Relaxed structures from a DFT study of the etch step CH3F(g) → CH3 (on 1 Ge) + F (on 1 Si) (CH3F breaking its C-F bond) on bare Si0.5Ge0.5(100), with buckled dimers (p(2×2))

They can include metastable forms, forms that only their symmetry keeps from distorting, and reference structures, such as a clean host or a free molecule. Many lattices were held, and may come from another functional. Learned potentials proposed many of the starting structures, and made any amorphous part.

A slab (1 C, 1 F, 28 Ge, 19 H and 28 Si atoms), relaxed in r2SCAN+rVV10 with the first 32 atoms held:
77
Lattice="11.0667 0 0 0 11.0667 0 0 0 25" pbc="T T F"
H 3.598 0.842 6.015
H 9.121 0.841 6.005
H 4.704 1.916 6.021
H 10.257 1.954 6.036
H 0.807 3.582 6.037
H 6.372 3.599 6.016
H 1.93 4.685 6.029
H 7.483 4.721 6.046
H 9.133 6.326 6.044
H 3.584 6.371 6
H 4.724 7.489 6.036
H 10.237 7.505 6.044
H 0.831 9.102 6.049
H 6.342 9.119 6.042
H 1.928 10.234 6.016
H 7.467 10.225 6.018
Ge 2.767 0 6.959
Ge 8.3 0 6.959
Si 0 2.767 6.959
Ge 5.533 2.767 6.959
Ge 2.767 5.533 6.959
Si 8.3 5.533 6.959
Si 0 8.3 6.959
Si 5.533 8.3 6.959
Si 1.383 1.383 8.343
Ge 6.917 1.383 8.343
Si 4.15 4.15 8.343
Ge 9.683 4.15 8.343
Si 1.383 6.917 8.343
Si 6.917 6.917 8.343
Ge 4.15 9.683 8.343
Ge 9.683 9.683 8.343
Si 2.709 2.829 9.674
Si 0.047 5.526 9.706
Ge 5.546 5.513 9.725
Ge 2.772 8.252 9.747
Si 8.241 8.321 9.686
Si 5.54 11.062 9.724
Ge 0.012 0.035 9.767
Ge 8.353 2.713 9.792
Ge 4.104 1.417 10.994
Ge 9.657 6.93 10.98
Si 1.349 4.139 11.143
Si 6.968 4.151 11.063
Si 1.43 9.694 11.053
Ge 4.179 6.886 11.238
Ge 6.885 9.675 11.181
Si 9.736 1.377 11.251
Ge 5.558 2.78 12.417
Si 8.29 5.552 12.357
Ge 0.016 8.332 12.391
Si 2.78 11.059 12.372
Si 0.039 2.764 12.591
Ge 2.72 5.48 12.645
Si 5.538 8.288 12.651
Ge 8.353 11.031 12.655
Si 1.482 1.318 13.849
Ge 9.58 4.191 13.873
Si 7.024 6.869 13.865
Si 4.039 9.696 13.863
Ge 6.98 1.492 14.035
Ge 1.392 7.066 14.001
Si 9.639 9.487 13.997
Ge 4.073 3.975 14.064
Si 0.639 10.341 14.61
Si 4.86 0.647 14.656
Si 6.204 4.822 14.661
Si 10.38 6.235 14.837
Ge 3.139 2.146 15.526
Ge 7.899 3.279 15.549
Ge 8.629 7.829 15.516
Ge 2.369 8.847 15.503
H 1.681 4.822 16.348
H 0.339 3.615 16.435
F 10.887 5.568 16.761
C 0.79 4.5 16.882
H 0.963 4.386 17.949

A slab (1 C, 1 F, 28 Ge, 19 H and 28 Si atoms), relaxed in r2SCAN+rVV10 with the first 32 atoms held:
77
Lattice="11.0667 0 0 0 11.0667 0 0 0 25" pbc="T T F"
H 3.598 0.842 6.015
H 9.121 0.841 6.005
H 4.704 1.916 6.021
H 10.257 1.954 6.036
H 0.807 3.582 6.037
H 6.372 3.599 6.016
H 1.93 4.685 6.029
H 7.483 4.721 6.046
H 9.133 6.326 6.044
H 3.584 6.371 6
H 4.724 7.489 6.036
H 10.237 7.505 6.044
H 0.831 9.102 6.049
H 6.342 9.119 6.042
H 1.928 10.234 6.016
H 7.467 10.225 6.018
Ge 2.767 0 6.959
Ge 8.3 0 6.959
Si 0 2.767 6.959
Ge 5.533 2.767 6.959
Ge 2.767 5.533 6.959
Si 8.3 5.533 6.959
Si 0 8.3 6.959
Si 5.533 8.3 6.959
Si 1.383 1.383 8.343
Ge 6.917 1.383 8.343
Si 4.15 4.15 8.343
Ge 9.683 4.15 8.343
Si 1.383 6.917 8.343
Si 6.917 6.917 8.343
Ge 4.15 9.683 8.343
Ge 9.683 9.683 8.343
Si 2.708 2.829 9.673
Si 0.046 5.525 9.705
Ge 5.546 5.514 9.726
Ge 2.772 8.253 9.746
Si 8.24 8.321 9.686
Si 5.54 11.061 9.723
Ge 0.01 0.037 9.767
Ge 8.353 2.713 9.792
Ge 4.1 1.413 10.989
Ge 9.655 6.927 10.979
Si 1.347 4.138 11.142
Si 6.968 4.151 11.064
Si 1.425 9.693 11.051
Ge 4.178 6.888 11.236
Ge 6.885 9.675 11.182
Si 9.733 1.376 11.252
Ge 5.554 2.777 12.41
Si 8.289 5.551 12.361
Ge 0.011 8.332 12.387
Si 2.775 11.057 12.367
Si 0.036 2.764 12.59
Ge 2.716 5.483 12.639
Si 5.537 8.288 12.651
Ge 8.353 11.029 12.658
Si 1.478 1.316 13.844
Ge 9.578 4.187 13.879
Si 7.023 6.871 13.868
Si 4.034 9.697 13.86
Ge 6.973 1.49 14.031
Ge 1.386 7.067 13.993
Si 9.64 9.484 13.999
Ge 4.07 3.978 14.053
Si 0.64 10.34 14.61
Si 4.851 0.649 14.652
Si 6.2 4.823 14.658
Si 10.38 6.232 14.839
Ge 3.131 2.154 15.516
Ge 7.89 3.276 15.546
Ge 8.63 7.825 15.52
Ge 2.368 8.843 15.497
H 0.433 3.666 16.436
H 1.733 4.92 16.37
F 10.907 5.597 16.764
C 0.847 4.563 16.893
H 1.01 4.45 17.961

A slab (1 C, 1 F, 28 Ge, 19 H and 28 Si atoms), relaxed in r2SCAN+rVV10 with the first 32 atoms held:
77
Lattice="11.0667 0 0 0 11.0667 0 0 0 25" pbc="T T F"
H 3.598 0.842 6.015
H 9.121 0.841 6.005
H 4.704 1.916 6.021
H 10.257 1.954 6.036
H 0.807 3.582 6.037
H 6.372 3.599 6.016
H 1.93 4.685 6.029
H 7.483 4.721 6.046
H 9.133 6.326 6.044
H 3.584 6.371 6
H 4.724 7.489 6.036
H 10.237 7.505 6.044
H 0.831 9.102 6.049
H 6.342 9.119 6.042
H 1.928 10.234 6.016
H 7.467 10.225 6.018
Ge 2.767 0 6.959
Ge 8.3 0 6.959
Si 0 2.767 6.959
Ge 5.533 2.767 6.959
Ge 2.767 5.533 6.959
Si 8.3 5.533 6.959
Si 0 8.3 6.959
Si 5.533 8.3 6.959
Si 1.383 1.383 8.343
Ge 6.917 1.383 8.343
Si 4.15 4.15 8.343
Ge 9.683 4.15 8.343
Si 1.383 6.917 8.343
Si 6.917 6.917 8.343
Ge 4.15 9.683 8.343
Ge 9.683 9.683 8.343
Si 2.704 2.832 9.669
Si 0.038 5.53 9.711
Ge 5.549 5.506 9.733
Ge 2.77 8.262 9.744
Si 8.245 8.316 9.687
Si 5.549 11.05 9.715
Ge 0.013 0.037 9.766
Ge 8.342 2.72 9.795
Ge 4.096 1.394 10.96
Ge 9.639 6.922 10.999
Si 1.35 4.144 11.142
Si 6.967 4.147 11.094
Si 1.403 9.675 11.061
Si 9.733 1.382 11.238
Ge 4.183 6.897 11.222
Ge 6.897 9.675 11.182
Si 2.776 11.052 12.346
Ge 5.52 2.745 12.4
Si 8.295 5.535 12.403
Ge 0.015 8.306 12.41
Si 0.005 2.793 12.58
Ge 2.698 5.532 12.623
Si 5.557 8.275 12.643
Ge 8.382 11.022 12.651
Si 1.412 1.295 13.786
Si 4.041 9.677 13.828
Ge 9.632 4.251 13.916
Si 7.06 6.913 13.909
Ge 7.032 1.51 14.015
Ge 4.141 4.095 13.987
Ge 1.343 7.042 14.016
Si 9.65 9.478 14.014
Si 4.992 0.54 14.645
Si 0.653 10.306 14.612
Si 6.284 4.859 14.665
Ge 3.224 2.138 15.144
Si 10.506 6.122 15.158
Ge 7.931 3.282 15.534
Ge 8.689 7.822 15.539
Ge 2.385 8.822 15.468
F 10.966 5.585 16.618
C 2.824 2.427 17.043
H 2.11 3.248 17.129
H 2.394 1.519 17.469
H 3.744 2.681 17.571

A slab (1 C, 1 F, 28 Ge, 19 H and 28 Si atoms), relaxed in r2SCAN+rVV10 with the first 32 atoms held:
77
Lattice="11.0667 0 0 0 11.0667 0 0 0 25" pbc="T T F"
H 3.598 0.842 6.015
H 9.121 0.841 6.005
H 4.704 1.916 6.021
H 10.257 1.954 6.036
H 0.807 3.582 6.037
H 6.372 3.599 6.016
H 1.93 4.685 6.029
H 7.483 4.721 6.046
H 9.133 6.326 6.044
H 3.584 6.371 6
H 4.724 7.489 6.036
H 10.237 7.505 6.044
H 0.831 9.102 6.049
H 6.342 9.119 6.042
H 1.928 10.234 6.016
H 7.467 10.225 6.018
Ge 2.767 0 6.959
Ge 8.3 0 6.959
Si 0 2.767 6.959
Ge 5.533 2.767 6.959
Ge 2.767 5.533 6.959
Si 8.3 5.533 6.959
Si 0 8.3 6.959
Si 5.533 8.3 6.959
Si 1.383 1.383 8.343
Ge 6.917 1.383 8.343
Si 4.15 4.15 8.343
Ge 9.683 4.15 8.343
Si 1.383 6.917 8.343
Si 6.917 6.917 8.343
Ge 4.15 9.683 8.343
Ge 9.683 9.683 8.343
Si 2.708 2.83 9.672
Si 0.044 5.521 9.701
Ge 5.547 5.515 9.727
Ge 2.774 8.253 9.745
Si 8.242 8.322 9.688
Si 5.541 11.062 9.722
Ge 0.009 0.031 9.771
Ge 8.351 2.717 9.793
Ge 4.086 1.398 10.986
Ge 9.641 6.904 10.975
Si 1.349 4.144 11.139
Si 6.951 4.136 11.068
Si 1.413 9.67 11.057
Si 9.737 1.385 11.25
Ge 4.189 6.902 11.236
Ge 6.895 9.691 11.184
Ge 5.525 2.775 12.412
Si 8.268 5.543 12.365
Ge 11.032 8.314 12.386
Si 2.756 11.048 12.363
Si 0.046 2.767 12.589
Ge 2.716 5.503 12.626
Si 5.54 8.319 12.652
Ge 8.354 11.059 12.669
Si 1.503 1.329 13.839
Ge 9.611 4.21 13.883
Si 7.037 6.917 13.869
Si 4.048 9.739 13.86
Ge 6.97 1.527 14.042
Ge 4.063 4.008 14.047
Ge 1.452 7.1 14.022
Si 9.689 9.52 13.974
Si 4.837 0.706 14.657
Si 6.18 4.887 14.654
Si 10.391 6.322 14.668
Si 0.636 10.423 14.774
Ge 3.112 2.207 15.528
Ge 7.87 3.351 15.532
Ge 8.68 7.855 15.497
Ge 2.416 8.869 15.527
H 9.318 0.741 16.342
H 10.661 1.951 16.3
F 0.136 0.013 16.68
C 10.237 1.088 16.81
H 10.128 1.247 17.878

A slab (1 C, 1 F, 28 Ge, 19 H and 28 Si atoms), relaxed in r2SCAN+rVV10 with the first 32 atoms held:
77
Lattice="11.0667 0 0 0 11.0667 0 0 0 25" pbc="T T F"
H 3.598 0.842 6.015
H 9.121 0.841 6.005
H 4.704 1.916 6.021
H 10.257 1.954 6.036
H 0.807 3.582 6.037
H 6.372 3.599 6.016
H 1.93 4.685 6.029
H 7.483 4.721 6.046
H 9.133 6.326 6.044
H 3.584 6.371 6
H 4.724 7.489 6.036
H 10.237 7.505 6.044
H 0.831 9.102 6.049
H 6.342 9.119 6.042
H 1.928 10.234 6.016
H 7.467 10.225 6.018
Ge 2.767 0 6.959
Ge 8.3 0 6.959
Si 0 2.767 6.959
Ge 5.533 2.767 6.959
Ge 2.767 5.533 6.959
Si 8.3 5.533 6.959
Si 0 8.3 6.959
Si 5.533 8.3 6.959
Si 1.383 1.383 8.343
Ge 6.917 1.383 8.343
Si 4.15 4.15 8.343
Ge 9.683 4.15 8.343
Si 1.383 6.917 8.343
Si 6.917 6.917 8.343
Ge 4.15 9.683 8.343
Ge 9.683 9.683 8.343
Si 2.708 2.83 9.672
Si 0.046 5.525 9.704
Ge 5.548 5.512 9.728
Ge 2.774 8.252 9.747
Si 8.24 8.322 9.689
Si 5.538 11.057 9.72
Ge 0.009 0.032 9.77
Ge 8.353 2.715 9.792
Ge 4.087 1.393 10.982
Ge 9.63 6.899 10.979
Si 1.355 4.15 11.141
Si 6.945 4.123 11.069
Si 1.41 9.67 11.057
Si 9.741 1.386 11.25
Ge 4.191 6.901 11.237
Ge 6.895 9.69 11.185
Ge 5.513 2.756 12.407
Si 8.26 5.534 12.364
Ge 11.037 8.313 12.393
Si 2.75 11.048 12.367
Si 0.044 2.78 12.584
Ge 2.739 5.491 12.635
Ge 8.344 0 12.664
Si 5.548 8.309 12.657
Si 1.506 1.369 13.853
Ge 9.604 4.204 13.886
Si 7.049 6.896 13.866
Si 4.059 9.748 13.854
Ge 6.993 1.545 14.048
Ge 4.126 4 14.02
Ge 1.444 7.08 14.019
Si 9.654 9.532 13.992
Si 4.861 0.721 14.641
Si 0.645 10.41 14.612
Si 10.379 6.311 14.672
Si 6.19 4.922 14.82
Ge 3.146 2.223 15.529
Ge 8.673 7.849 15.5
Ge 2.371 8.908 15.474
Ge 7.92 3.316 15.578
H 5.035 7.473 16.244
H 3.755 6.213 16.443
F 5.685 5.594 16.727
C 4.679 6.632 16.835
H 4.619 6.865 17.894

A slab (1 C, 1 F, 28 Ge, 19 H and 28 Si atoms), relaxed in r2SCAN+rVV10 with the first 32 atoms held:
77
Lattice="11.0667 0 0 0 11.0667 0 0 0 25" pbc="T T F"
H 3.598 0.842 6.015
H 9.121 0.841 6.005
H 4.704 1.916 6.021
H 10.257 1.954 6.036
H 0.807 3.582 6.037
H 6.372 3.599 6.016
H 1.93 4.685 6.029
H 7.483 4.721 6.046
H 9.133 6.326 6.044
H 3.584 6.371 6
H 4.724 7.489 6.036
H 10.237 7.505 6.044
H 0.831 9.102 6.049
H 6.342 9.119 6.042
H 1.928 10.234 6.016
H 7.467 10.225 6.018
Ge 2.767 0 6.959
Ge 8.3 0 6.959
Si 0 2.767 6.959
Ge 5.533 2.767 6.959
Ge 2.767 5.533 6.959
Si 8.3 5.533 6.959
Si 0 8.3 6.959
Si 5.533 8.3 6.959
Si 1.383 1.383 8.343
Ge 6.917 1.383 8.343
Si 4.15 4.15 8.343
Ge 9.683 4.15 8.343
Si 1.383 6.917 8.343
Si 6.917 6.917 8.343
Ge 4.15 9.683 8.343
Ge 9.683 9.683 8.343
Si 2.708 2.829 9.674
Si 0.045 5.519 9.701
Ge 5.548 5.513 9.728
Ge 2.775 8.254 9.746
Si 8.24 8.323 9.687
Si 5.538 11.061 9.723
Ge 0.01 0.03 9.769
Ge 8.353 2.717 9.793
Ge 4.075 1.387 10.99
Ge 9.631 6.894 10.97
Si 1.354 4.147 11.142
Si 6.946 4.126 11.07
Si 1.407 9.665 11.057
Si 9.742 1.386 11.249
Ge 4.193 6.903 11.236
Ge 6.895 9.692 11.184
Ge 5.523 2.755 12.411
Si 8.26 5.536 12.369
Ge 11.024 8.302 12.374
Si 2.741 11.043 12.374
Si 0.05 2.77 12.59
Ge 2.726 5.507 12.629
Si 5.544 8.317 12.655
Ge 8.356 11.059 12.663
Si 1.504 1.345 13.858
Ge 9.621 4.215 13.879
Si 7.045 6.92 13.878
Si 4.055 9.747 13.858
Ge 6.999 1.532 14.048
Ge 4.093 4.018 14.039
Ge 1.453 7.105 14.017
Si 9.69 9.519 13.957
Si 4.867 0.711 14.645
Si 6.215 4.88 14.661
Si 10.393 6.328 14.665
Si 0.624 10.435 14.752
Ge 3.152 2.218 15.517
Ge 7.909 3.337 15.546
Ge 8.692 7.867 15.496
Ge 2.408 8.88 15.515
F 10.929 11.044 16.67
H 1.011 1.387 17.594
C 0.677 0.37 17.789
H 1.511 10.738 17.834
H 0.027 0.298 18.657

A slab (1 C, 1 F, 28 Ge, 21 H and 28 Si atoms), relaxed in r2SCAN+rVV10 with the first 32 atoms held:
79
Lattice="11.0667 0 0 0 11.0667 0 0 0 25" pbc="T T F"
H 3.598 0.842 6.015
H 9.121 0.841 6.006
H 4.704 1.916 6.02
H 10.257 1.954 6.036
H 0.807 3.582 6.037
H 6.372 3.599 6.016
H 1.93 4.685 6.029
H 7.483 4.721 6.046
H 9.133 6.326 6.044
H 3.584 6.371 6
H 4.724 7.488 6.036
H 10.237 7.505 6.044
H 0.831 9.102 6.049
H 6.342 9.119 6.042
H 1.928 10.234 6.016
H 7.467 10.225 6.018
Ge 2.767 0 6.959
Ge 8.3 0 6.959
Si 0 2.767 6.959
Ge 5.533 2.767 6.959
Ge 2.767 5.533 6.959
Si 8.3 5.533 6.959
Si 0 8.3 6.959
Si 5.533 8.3 6.959
Si 1.383 1.383 8.343
Ge 6.917 1.383 8.343
Si 4.15 4.15 8.343
Ge 9.683 4.15 8.343
Si 1.383 6.917 8.343
Si 6.917 6.917 8.343
Ge 4.15 9.683 8.343
Ge 9.683 9.683 8.343
Si 2.712 2.821 9.671
Si 0.051 5.518 9.703
Ge 5.545 5.522 9.725
Ge 2.764 8.266 9.748
Si 8.243 8.316 9.687
Si 5.543 11.057 9.722
Ge 0.006 0.035 9.767
Ge 8.34 2.73 9.795
Ge 4.105 1.407 10.986
Ge 9.652 6.912 10.973
Si 1.357 4.13 11.143
Si 6.95 4.159 11.076
Si 1.413 9.696 11.069
Si 9.726 1.383 11.239
Ge 4.178 6.902 11.229
Ge 6.897 9.675 11.187
Ge 5.573 2.749 12.393
Si 8.316 5.523 12.367
Ge 0.018 8.289 12.377
Si 2.805 11.031 12.367
Si 0.026 2.763 12.585
Ge 2.721 5.499 12.626
Ge 8.331 0.008 12.662
Si 5.521 8.309 12.657
Si 1.474 1.301 13.814
Si 6.997 6.849 13.837
Ge 9.591 4.174 13.904
Si 9.735 9.581 13.936
Si 4.046 9.73 13.885
Ge 6.883 1.483 14.016
Ge 4.156 4.043 13.995
Ge 1.357 7.031 13.994
Si 0.756 10.309 14.644
Si 6.292 4.784 14.695
Si 5.037 0.404 15.107
Si 10.573 6.001 15.104
Ge 8.826 7.717 15.142
Ge 3.278 2.099 15.208
Ge 7.917 3.199 15.535
Ge 2.421 8.767 15.466
H 5.343 0.013 16.516
F 10.927 5.58 16.624
H 8.387 8.107 16.562
C 2.713 2.569 17.029
H 1.977 3.374 17
H 2.274 1.691 17.506
H 3.585 2.892 17.601

A slab (1 C, 1 F, 28 Ge, 19 H and 28 Si atoms), relaxed in r2SCAN+rVV10 with the first 32 atoms held:
77
Lattice="11.0667 0 0 0 11.0667 0 0 0 25" pbc="T T F"
H 3.598 0.842 6.015
H 9.121 0.841 6.006
H 4.704 1.916 6.02
H 10.257 1.954 6.036
H 0.807 3.582 6.037
H 6.372 3.599 6.016
H 1.93 4.685 6.029
H 7.483 4.721 6.046
H 9.133 6.326 6.044
H 3.584 6.371 6
H 4.724 7.488 6.036
H 10.237 7.505 6.044
H 0.831 9.102 6.049
H 6.342 9.119 6.042
H 1.928 10.234 6.016
H 7.467 10.225 6.018
Ge 2.767 0 6.959
Ge 8.3 0 6.959
Si 0 2.767 6.959
Ge 5.533 2.767 6.959
Ge 2.767 5.533 6.959
Si 8.3 5.533 6.959
Si 0 8.3 6.959
Si 5.533 8.3 6.959
Si 1.383 1.383 8.343
Ge 6.917 1.383 8.343
Si 4.15 4.15 8.343
Ge 9.683 4.15 8.343
Si 1.383 6.917 8.343
Si 6.917 6.917 8.343
Ge 4.15 9.683 8.343
Ge 9.683 9.683 8.343
Si 2.713 2.819 9.672
Si 0.047 5.521 9.707
Ge 5.547 5.523 9.725
Ge 2.758 8.271 9.746
Si 8.243 8.315 9.689
Si 5.544 11.056 9.721
Ge 0.004 0.035 9.766
Ge 8.338 2.733 9.795
Ge 4.107 1.402 10.99
Ge 9.649 6.914 10.985
Si 1.356 4.131 11.14
Si 6.954 4.167 11.081
Si 1.407 9.696 11.073
Si 9.723 1.383 11.233
Ge 4.177 6.906 11.219
Ge 6.895 9.675 11.186
Ge 5.565 2.755 12.395
Si 8.318 5.529 12.385
Ge 0.015 8.283 12.394
Si 2.801 11.032 12.369
Si 0.021 2.76 12.576
Ge 2.724 5.505 12.614
Ge 8.328 0.009 12.656
Si 5.516 8.313 12.652
Si 1.463 1.302 13.805
Ge 9.596 4.168 13.904
Si 6.985 6.867 13.852
Si 4.042 9.723 13.885
Ge 6.899 1.491 14.015
Ge 4.152 4.054 13.991
Ge 1.372 7.028 13.995
Si 9.715 9.59 13.951
Si 0.738 10.314 14.634
Si 6.287 4.799 14.684
Si 5.029 0.423 15.049
Si 10.598 5.984 15.093
Ge 8.838 7.705 15.14
Ge 3.27 2.103 15.2
Ge 7.916 3.214 15.538
Ge 2.407 8.773 15.472
F 10.955 5.558 16.61
C 2.68 2.593 17.007
H 1.932 3.386 16.951
H 2.248 1.716 17.493
H 3.538 2.94 17.585
